reaction HI* → H* + I* on Rh(111) precovered with 1.3 hfac per nm², 1.57 nm² cell, hfac: hexafluoroacetylacetonate; harmonic transition-state theory on rev-vdW-DF2 (remark: this method missed its lab check on clean surfaces' barriers; the saddle is mainly another motion than the bond's breaking); log₁₀ of the forward rate constant k_f (s⁻¹) at 200 °C: 12.7; log₁₀ of the forward rate constant k_f (s⁻¹) at 300 °C: 12.7; log₁₀ of the forward rate constant k_f (s⁻¹) at 400 °C: 12.8; 300 °C reverse rate constant per site at unit coverages, log10(k/s⁻¹): -2.9
alpha-AlF3 (01-12), 6-fold coordinated site, ligand transfer F* + BBr3 → Br* + BFBr2, which hands Br to a top Al atom (originally bonded to 6 F), A = 1.92 nm² per surface cell; ωB97M-V//r2SCAN+rVV10 (remark: r2SCAN+rVV10 missed its lab check on barriers); activation energy from the adsorbed state: 0.57 eV; relative energy of the transition state, with the separated reactants as zero: -0.57 eV; reverse barrier from the adsorbed products: 0.86 eV
magnesium replacing one silicon atom in the topmost atomic plane of the cobalt/silicon-terminated (110) surface of CoSi2; r2SCAN+rVV10 on rescaled rev-vdW-DF2 geometries (remark: the same calculation in rev-vdW-DF2 missed its lab check on pure metals); E_sub (Mg replacing Si, solid Mg and Si as references): 0.24 eV; segregation energy E_seg with respect to the same type of site at a depth of 3.8 Å (negative if this site is favoured): -1.21 eV
amorphous HfO2 with a surface fluorine density of 6.7 nm⁻², surface Hf atom (bonded to 6 O, and to F of the adsorbate; 3.7 Å below the adsorbate-free surface's top heavy atom) beside intact adsorbed MoF6, areal coverage of 0.84 per square nanometer; PBEsol ΔSCF on r2SCAN+rVV10 geometries (remark: its lab check passed, but had no case like this; one small patch, and a learned potential made the glass; the surface is metastable, as it has a lower form; a bond of the surface opens; less sure for a transition metal in a compound); E_B(Hf 4f7/2) − E_B(substrate Hf 4f7/2): 0.27 eV
Ti2N (P42/mnm, tetragonal), point defect Cd_Ti, element-rich limits at μ_i = μ_i(pure element) or where a vacancy formation energy reaches zero, other compounds neglected; PBEsol on r2SCAN geometries (remark: not checked against measurements); dissolution energy of Cd from bulk Cd (Ti-rich): 4.16 eV; dissolution energy of Cd from bulk Cd (N-rich): 1.95 eV
β-Si3N4(0001) (NH2: 6.0/nm², NH: 6.0/nm²), reaction N-H* + Mg(EtCp)2 → N-Mg(EtCp)* + EtCpH (first ligand exchange), lateral cell size 1.50 nm²; r2SCAN+rVV10 (remark: this method missed its lab check on barriers); activation energy from the adsorbed state: 1.25 eV; energy of the activated complex with the isolated reactants taken as zero: 0.43 eV; reverse barrier from the adsorbed products: 0.36 eV
hydroxylated α-Al2O3(0001), with 15.3 bridging OH per nm², reaction O-AlEt2* + O3 → O-AlEt(OOOEt)* (oxidant's insertion; following O-H* + AlEt3 → O-AlEt2* + C2H6; the grafted Al is bonded to one O and one OH of the surface), 1.37 nm² cell; r2SCAN+rVV10 (remark: an electron probably moves on adsorption; the surface has already gained unpaired spins); zero-point energy correction to the adsorption energy before reaction: 0.00 eV
β-phase ZrF4(-111), ligand transfer F* + SiCl2(CH3)2 → Cl* + SiFCl(CH3)2, which hands Cl to a top Zr atom (originally bonded to 6 F), A = 1.80 nm² per surface cell; r2SCAN+rVV10; d(Cl–Zr) of the new bond in the product: 2.33 angstrom
amorphous Zn2SiO4, reaction Zn-O + H2 → Zn-H + H-O of one molecule with one Zn-O bond, at one 2.01 Å bond picked for a low product, with the attacked Zn bonded to 5 O, and the leaving O to 1 Si and 2 Zn at angles of 95° and 140° to the bond, before the molecule comes; r2SCAN+rVV10 (remark: a learned potential made the glass); Bader effective charge of the Zn being attacked: 1.39 e; Bader charge on the leaving O atom: -1.48 e
a-In-Ga-O (cation ratio In:Ga = 1:1), In atom (bonded to 6 O at 2.07 to 2.36 Å), melt-quench model no. 8, without defects; LAK on r2SCAN geometries (remark: such values missed their lab check, which had only other elements; a learned potential made the glass); quadrupole coupling constant C_Q of ¹¹⁵In: 179 MHz
reaction Al(C2H5)(EtCp)* → Al(C2H5)* + (EtCp)* on Al/Ru-terminated RuAl(110); RPBE//rev-vdW-DF2 (remark: an adsorbate's ring lies on the surface, and has nearly left its metal); barrier height from the adsorbed reactant to the transition state: 0.20 eV
α-cristobalite SiO2(101) with 4.9 single Si-OH groups per nm², etch step (*O)2SiF2 + HF(g) + NH3(g) → (*O)SiF3 + *OH + NH3(g) (HF breaking the Si-O back bond, with NH3 as the proton's relay; once the site has reacted with 1 HF), A = 1.63 nm² per surface cell; RPBE//r2SCAN+rVV10 (remark: not checked against measurements); ΔE_rxn (separated reactants → separated products): -0.03 eV; E_rxn at the best site found, isolated reactants to isolated products: -0.29 eV; energy of reaction from the isolated reactants to the adsorbed products, without desorption: -0.42 eV; desorption energy of the product molecule: 0.39 eV
decomposition of surface-bound CH3CH2OH to surface-bound CH3CH2O and hydrogen adatom on Pt(111); harmonic transition-state theory on r2SCAN+rVV10//rev-vdW-DF2 (remark: the same calculation in rev-vdW-DF2 missed its lab check on barriers); log₁₀ of the forward rate constant k_f (s⁻¹) at 200 °C: 4.8; log₁₀ of the forward rate constant k_f (s⁻¹) at 300 °C: 6.2; log₁₀ of the forward rate constant k_f (s⁻¹) at 400 °C: 7.1; 300 °C reverse rate constant per site at unit coverages, log10(k/s⁻¹): 7.5; common logarithm of the reaction probability per molecule striking the surface from the gas at 300 °C: -2.9
gaseous GeCl3(OPh), name: trichloro(phenoxy)germane; G0W0@ωB97X-D3(BJ)//ωB97X-D3(BJ); binding energy of occupied level 13, counted from the highest, with levels of like energy grouped: 14.8 eV; binding energy of occupied level 14, counted from the highest, with levels of like energy grouped: 15.2 eV; binding energy of occupied level 15, counted from the highest, with levels of like energy grouped: 15.2 eV; binding energy of occupied level 16, counted from the highest, with levels of like energy grouped: 15.9 eV; binding energy of occupied level 17, counted from the highest, with levels of like energy grouped: 16.4 eV; binding energy of occupied level 18, counted from the highest, with levels of like energy grouped: 17.4 eV
zinc-blende GaAs (F-43m, cubic), S_As–V_Ga complex, lowest-energy configuration for each charge state; r2SCAN (remark: the spin is unsure); lowest principal value of the force dipole tensor at defect charge q = 0 (positive when it dilates the crystal): -9.9 eV; middle principal value of the elastic dipole tensor P_ij at q = 0 (positive = expands the crystal): -9.9 eV; largest eigenvalue of the defect force-dipole tensor at charge 0 (positive when the defect expands the lattice): -0.6 eV
clean GaP(001)-(2×4) mixed-dimer reconstruction, reaction Si2H6(g) → SiH3* + SiH3* (dissociative adsorption; SiH3 goes to the Ga atom and SiH3 to the P atom) at the two atoms of one dimer (bare Ga and bare P), lateral cell size 2.36 nm²; r2SCAN+rVV10 (remark: the path's product lies well above the lowest); ZPE correction to the reaction energy, separated reactants to product: -0.04 eV